Simulation summary

1. ordered InP0.4Sb0.6 (space group R3m): PET-MAD-S 1.6 (machine-learned potential) atomic volume 31.1 Å3/atom